Simulation summary

crystal  space group  system  theory  ionization potential [eV]  observed
BAlAsBi  R3m  (11-20) surface, 5.9 Å film  MS2  4.53  -
zinc-blende AlAs  F4̄3m  (1 1 0) facet, 10.1 Å thick  rSCAN  5.66  AlAs (F-43m): ionisation energy 6 eV